Calculated properties

Q: What does r²SCAN give for Al5BN6 (space group R3)?
A: The hole mass (harmonic mean over directions) is 0.706 m_e.